| Compound | Space group | Theory | Result |
|---|---|---|---|
| AgCd2GaO4 | I-42m, no. 121 | r²SCAN | one-dimensional r.m.s. amplitude of vibration of silver atoms at 0 K 0.059 Å; one-dimensional r.m.s. amplitude of vibration of cadmium atoms at 0 K 0.044 Å; one-dimensional r.m.s. amplitude of vibration of gallium atoms at 0 K 0.041 Å; one-dimensional r.m.s. amplitude of vibration of oxygen atoms at 0 K 0.060 Å |
| ordered Ga0.8Al0.2Sb | R3m, no. 160 | r²SCAN+rVV10 | one-dimensional r.m.s. amplitude of vibration of gallium atoms at 0 K 0.045 Å; one-dimensional r.m.s. amplitude of vibration of aluminum atoms at 0 K 0.054 Å; one-dimensional r.m.s. amplitude of vibration of antimony atoms at 0 K 0.039 Å |
| NaPO3NH3 | P63, no. 173 | r²SCAN | one-dimensional r.m.s. amplitude of vibration of sodium atoms at 0 K 0.065 Å; one-dimensional r.m.s. amplitude of vibration of phosphorus atoms at 0 K 0.045 Å; one-dimensional r.m.s. amplitude of vibration of oxygen atoms at 0 K 0.063 Å; one-dimensional r.m.s. amplitude of vibration of nitrogen atoms at 0 K 0.060 Å; one-dimensional r.m.s. amplitude of vibration of hydrogen atoms at 0 K 0.125 Å |
| Zn2Sn2Sb3P | C2, no. 5 | r²SCAN+rVV10 | one-dimensional r.m.s. amplitude of vibration of zinc atoms at 0 K 0.049 Å; one-dimensional r.m.s. amplitude of vibration of tin atoms at 0 K 0.040 Å; one-dimensional r.m.s. amplitude of vibration of antimony atoms at 0 K 0.040 Å; one-dimensional r.m.s. amplitude of vibration of phosphorus atoms at 0 K 0.051 Å |
| In3CrF6 | R-3, no. 148 | r²SCAN+U | one-dimensional r.m.s. amplitude of vibration of indium atoms at 0 K 0.054 Å; one-dimensional r.m.s. amplitude of vibration of chromium atoms at 0 K 0.045 Å; one-dimensional r.m.s. amplitude of vibration of fluorine atoms at 0 K 0.073 Å |
| SrWN3 | P1, no. 1 | r²SCAN | one-dimensional r.m.s. amplitude of vibration of strontium atoms at 0 K 0.040 Å; one-dimensional r.m.s. amplitude of vibration of tungsten atoms at 0 K 0.027 Å; one-dimensional r.m.s. amplitude of vibration of nitrogen atoms at 0 K 0.056 Å |
| La2Ti2O5Se2 | C2/m, no. 12 | r²SCAN | one-dimensional r.m.s. amplitude of vibration of lanthanum atoms at 0 K 0.034 Å; one-dimensional r.m.s. amplitude of vibration of titanium atoms at 0 K 0.041 Å; one-dimensional r.m.s. amplitude of vibration of oxygen atoms at 0 K 0.059 Å; one-dimensional r.m.s. amplitude of vibration of selenium atoms at 0 K 0.041 Å |
| IrO2F | Cc, no. 9 | r²SCAN | one-dimensional r.m.s. amplitude of vibration of iridium atoms at 0 K 0.025 Å; one-dimensional r.m.s. amplitude of vibration of oxygen atoms at 0 K 0.054 Å; one-dimensional r.m.s. amplitude of vibration of fluorine atoms at 0 K 0.056 Å |
| CdZn2S3 | Cc, no. 9 | r²SCAN | one-dimensional r.m.s. amplitude of vibration of cadmium atoms at 0 K 0.045 Å; one-dimensional r.m.s. amplitude of vibration of zinc atoms at 0 K 0.048 Å; one-dimensional r.m.s. amplitude of vibration of sulfur atoms at 0 K 0.050 Å |
| CaAl2Sb2O7 | R32, no. 155 | r²SCAN | one-dimensional r.m.s. amplitude of vibration of calcium atoms at 0 K 0.051 Å; one-dimensional r.m.s. amplitude of vibration of aluminum atoms at 0 K 0.046 Å; one-dimensional r.m.s. amplitude of vibration of antimony atoms at 0 K 0.037 Å; one-dimensional r.m.s. amplitude of vibration of oxygen atoms at 0 K 0.061 Å |
| BaGa2Se4 | I422, no. 97 | r²SCAN+rVV10 | one-dimensional r.m.s. amplitude of vibration of barium atoms at 0 K 0.043 Å; one-dimensional r.m.s. amplitude of vibration of gallium atoms at 0 K 0.045 Å; one-dimensional r.m.s. amplitude of vibration of selenium atoms at 0 K 0.046 Å |
| NiFeTa4O12 | Cmmm, no. 65 | r²SCAN+U | one-dimensional r.m.s. amplitude of vibration of nickel atoms at 0 K 0.040 Å; one-dimensional r.m.s. amplitude of vibration of iron atoms at 0 K 0.042 Å; one-dimensional r.m.s. amplitude of vibration of tantalum atoms at 0 K 0.030 Å; one-dimensional r.m.s. amplitude of vibration of oxygen atoms at 0 K 0.054 Å |